Computed values

## tetragonal PbTiO3, substitutional Fe impurity at the Pb site (Fe_Pb), 1 in 8
r²SCAN+rVV10 results
remark: doubtful: the cell isn't fully relaxed
ΔE_sub: 1.7 eV

## rock-salt InAs [Fm-3m], Cd substituting for In, 1 in 16
PBEsol results
ΔE_sub: 0.4 eV

## TiAl2 [I4_1/amd, No. 141], substitutional Pd impurity at the Ti site (Pd_Ti), 1 in 8
PET-OMAD-S (machine-learned potential) results
ΔE_sub: 0.0 eV

## Mg2AgInS4 [I-42m, No. 121], substitutional Bi impurity at the Mg site (Bi_Mg), 1 in 10
r2SCAN results
ΔE_sub: 4.7 eV